First-principles data

Task: estimate the vdW-DF3-opt2 result for HgZn$_{2}$Te$_{3}$ (space group Imm2).
Answer: volume 31 Å³ per atom

Task: estimate the r²SCAN+D3(BJ) result for ordered Hf$_{0.5}$Ti$_{0.5}$SSe (space group C2/m).
Answer: lattice constant a 13.45 Å, lattice constant b 3.587 Å and lattice constant c 6.212 Å

Q: What does HSE give for a neutral Te vacancy (next to 2 Sn and 1 Zr) in ZrSnTe4 (space group Imma) (24-atom cell, from the pure elements) (remark: doubtful: it includes the strain energy of another functional's geometry)?
A: The defect formation energy is 0.3 eV.

Q: What does r²SCAN+SOC give for a neutral Ta vacancy (site 3 of 5) in Ta5Nb3C2N2 (space group P3m1) (48-atom cell)?
A: The density of states within about 0.4 eV of the Fermi level is 0.380 states/eV per atom.

Q: What does HSE give for Y incorporated on the Ag sublattice in 3R-silver indium oxide (1 out of 16)?
A: The theoretical widest gap near the Fermi level is 1.245 eV and the theoretical gap between filled and empty levels is 0.000 eV.
Experimentally, undoped AgInO2 (α, delafossite, R-3m) has a band gap of 1.9 eV.

Q: What does r²SCAN give for Rh incorporated on the Ga sublattice in wurtzite gallium nitride (space group P6$_{3}$mc) (1 out of 18)?
A: The lattice constant a is 3.189 Å, the lattice constant c is 5.220 Å, the mean distance from the doped site to its 4 nearest neighbours is 2.063 Å and the change in volume per atom is 1.094 %.

Task: estimate the rMS-RPBEl result for the (100) surface of SnHg$_{3}$Se$_{4}$ (space group I-42m) (thickness t = 15.7 Å).
Answer: ionization potential 4.5 eV

Q: What does HSE12s give for L12 VRh$_{3}$?
A: The density of states within about 0.4 eV of the Fermi level is 0.423 states/eV per atom.

Task: estimate the HSEsol result for the (001) surface of Sc2CuS (space group Cmcm) (11.2 Å film).
Answer: work function 3.2 eV

Q: What does r²SCAN+SOC give for the (001) surface of filled β-Mn-type Mo$_{3}$Pd$_{2}$N (thickness t = 10.2 Å) (remark: doubtful: it includes the strain energy of another functional's geometry)?
A: The surface energy is 2.7 J/m².

Task: estimate the rVV10 result for S incorporated on the Te sublattice (site 1 of 2) in TiTe$_{2}$ (titanium ditelluride) (space group P6$_{3}$mc) (1 out of 16).
Answer: substitution energy -1.2 eV

Q: What does TASK give for BiSb$_{3}$S$_{2}$Te$_{4}$ (space group Pm)?
A: The mean electron mass is 0.19 electron masses.

Task: estimate the DFT-LDA result for NbNO (space group C2/m).
Answer: mean electron mass 0.74 electron masses

Task: estimate the PET-OMat-S (machine-learned potential) result for the (101) surface of Ca9In4 (space group I4/m) (9.8 Å film).
Answer: surface energy 0.5 J/m²

Task: estimate the HSE result for a sheet of MnS2 (space group R-3m) (1 layer).
Answer: net moment 1.0 μB per atom

Task: estimate the GGA-PBEsol result for Na incorporated on the Li sublattice in LiNbO$_{2}$ (lithium niobite) (space group P6$_{3}$/mmc) (1 out of 8).
Answer: substitution energy 1.0 eV

Q: What does DFT-LDA give for Sc$_{2}$Ti$_{2}$BiSb (space group I4mm)?
A: The density of states within about 0.4 eV of the Fermi level is 1.163 states/eV per atom.

Q: What does LDA+U give for Mg$_{3}$CoF$_{8}$ (space group C2/m)?
A: The largest spin moment on one atom is 2.708 μB.

Q: What does r²SCAN give for Cu incorporated on the Ni sublattice in SrRuNiSi$_{2}$ (space group I-4m2) (1 out of 5)?
A: The substitution energy is 1.0 eV.

Q: What does GGA-PBEsol give for Sb incorporated on the Al sublattice in β1-Cu$_{3}$Al (1 out of 8)?
A: The density of states within about 0.4 eV of the Fermi level is 0.272 states/eV per atom.

Task: estimate the GGA-PBEsol result for ordered Hg$_{0.5}$Mg$_{0.25}$Zn$_{0.25}$Se (space group I-4).
Answer: volume 26 Å³ per atom

Q: What does GGA-PBEsol give for a neutral Te-site vacancy (site 3 of 7) in Cd$_{2}$Hg$_{3}$Zn$_{2}$Te$_{7}$ (space group Cm) (supercell size: 42 atoms)?
A: The theoretical gap between filled and empty levels is 0.000 eV.

Q: What does r²SCAN+rVV10 give for Rh substituting for Ca in scheelite-type CaMoO4 (space group I41/a) (1 in 8)?
A: The substitution energy is 8.4 eV.

Task: estimate the r²SCAN result for Li$_{3}$TaO$_{4}$ (lithium orthotantalate) (space group C2/m).
Answer: energy of formation -2.7 eV per atom

Task: estimate the r²SCAN result for the (010) surface of Sr$_{2}$MgPt$_{2}$Sn$_{3}$ (space group Cm) (thickness t = 8.8 Å).
Answer: density of states within about 0.2 eV of the Fermi level 0.405 states/eV per atom

Q: What does r²SCAN give for Ca incorporated on the Zr sublattice in monoclinic zirconia (1 out of 8)?
A: The substitution energy is 6.9 eV.

Task: estimate the r²SCAN result for a neutral Ga-site vacancy (site 3 of 3) in ordered Ga$_{0.75}$Al$_{0.25}$As$_{0.875}$Sb$_{0.125}$ (space group Pmm2) (supercell size: 32 atoms).
Answer: theoretical widest gap near the Fermi level 0.677 eV and theoretical gap between filled and empty levels 0.000 eV

Task: estimate the r²SCAN+SOC result for neutral antisite Hf on the Ta sublattice (next to 4 Hf, 4 Si and 7 Ta) in HfTa$_{3}$Si$_{2}$ (space group Fmm2) (supercell size: 36 atoms).
Answer: density of states within about 0.4 eV of the Fermi level 0.507 states/eV per atom

Q: What does MACE-MPA-0 (machine-learned potential) give for CaLa$_{2}$ZrO$_{6}$ (space group P2$_{1}$/c)?
A: The bulk modulus is 127 GPa.

Task: estimate the r²SCAN result for a neutral Pt vacancy (site 1 of 5) in Mg4Pt5Sn6 (space group Cm) (45-atom cell).
Answer: mean outward shift of the defect site's first shell of neighbours -0.010 Å and largest shift of a host atom 0.095 Å

Q: What does HSE give for W incorporated on the Nb sublattice in HfNbCuSi$_{2}$ (space group C2/m) (1 out of 6)?
A: The density of states within about 0.4 eV of the Fermi level is 0.219 states/eV per atom.

Task: estimate the r²SCAN result for In substituting for Ti in β-Ti3Au (space group Pm-3n) (1 in 24).
Answer: lattice constant a 5.103 Å, mean distance from the doped site to its 14 nearest neighbours 3.002 Å and change in volume per atom 1.101 %